Calculated properties

(2×4) mixed-dimer phase of the bare GaP(001) surface, neutral Si atom on Ga's site, 2.36 nm² simulation cell; RPBE//r²SCAN+rVV10 (remark: r2SCAN+rVV10 missed its lab check; the reference's carrier lies at the surface, so it depends on that one's depth); surface segregation energy from the 6th atomic layer, negative if favorable: -0.14 eV; segregation energy from the sixth atomic layer to the second atomic layer (a fourfold site next to one cation) (negative if favourable): -0.36 eV; segregation energy from the sixth atomic layer to the second atomic layer (a fourfold site next to two cations) (negative if favourable): -0.37 eV; segregation energy from the sixth atomic layer to the second atomic layer (a threefold site next to one cation) (negative if favourable): -0.15 eV; fourth-layer segregation energy, referenced to the sixth layer, negative if favourable: -0.34 eV